Calculated properties

| formula | symmetry | system | method | remark | vacuum work function [eV] | observed |
|---|---|---|---|---|---|---|
| Heusler ScPd2Al | Fm-3m | (110) surface, 8.9 Å film | mBEEF | - | 4.09 | - |
| Ti2Se(100) surface | C2/m | 6.9 Å slab | mBEEF | - | 4.12 | - |
| NiAu2In(100) surface | I4/mmm | 8.1 Å slab | HISS | - | 4.67 | - |
| SrAg2SbAs(100) surface | P4/nmm | 11.5 Å slab | HISS | - | 4.40 | - |
| Nb2Ru | - | (001) film, around 10 angstroms thick, outermost niobium swapped out for vanadium | PBEsol+SOC | - | 3.82 | - |
| Au4ZnGe(010) surface | Fddd | 4.5 Å slab | HSE06 | - | 4.85 | - |
| Zr8N2O(010) surface | C2/m | 7.6 Å slab | HSE12s | - | 2.92 | - |
| AuAg4In(100) surface | C2/m | 13.0 Å slab | r2SCAN | - | 4.16 | - |
| In3Al2P5 | C2/m | (010) surface, 7.5 Å film | HSE12+SOC | doubtful: this k-mesh is coarse for a metal | 4.96 | - |
| CoPt2Ni4 | R3m | (11-20) surface, 5.2 Å film | r2SCAN | - | 4.66 | - |
| UPTe(100) surface | I4/mmm | 4.0 Å slab | rVV10 | - | 4.49 | - |
| IrIn5(100) surface | I4/mcm | 10.6 Å slab | BEEF-vdW | - | 4.17 | - |
| BaIr2As2(100) surface | I4/mmm | 6.1 Å slab | HSE06 | - | 3.96 | - |
| Ba9Ga4 | I4/m | (110) surface, 9.4 Å film | HISS | - | 2.19 | - |
| GaGe2Bi | - | (110) film, around 8 Å in thickness | r2SCAN | - | 4.35 | - |
| Hf5Zn(110) surface | P4/mmm | 8.9 Å slab | HSE03 | - | 4.03 | - |
| LaAuN(100) surface | P4/nmm | 9.1 Å slab | PBEsol | - | 3.01 | - |
| Ba4Mg5Y | - | (110) film, about 12 Å thick (on the ordered crystal's own axes), with Ca for the outermost Ba | PBEsol | - | 3.03 | - |
| Nb2WMo | - | (110) film, about 9 Å thick | MS0 | - | 4.52 | - |
| ruthenium(110) surface | Fm-3m | 12.0 Å slab | PBEsol | - | 4.49 | Ru (P63/mmc): work function 4.5 eV |
| CoNiSi4(100) surface | Pmmn | 3.8 Å slab | LDA | - | 4.81 | - |
| CoPt3(100) surface | I4/mmm | 5.7 Å slab | HSE06 | - | 5.14 | - |
| NbMo5(010) surface | C2/m | 6.7 Å slab | PBEsol | - | 4.74 | - |
| HfMn4P2(001) surface | P42/mnm | 9.0 Å slab | r2SCAN | - | 4.42 | - |